Simulation summary

Formula & Space group & Method & Fr$_2$Na$_3$I$_5$–Fr$_2$Na$_3$Cl$_5$ mixing energy (C2/m endmembers as reference) [meV/atom] \\
\hline
Cl2 Fr2 I3 Na3 & Cm, no. 8 & hybrid DFT (HSE06) & 15.66 \\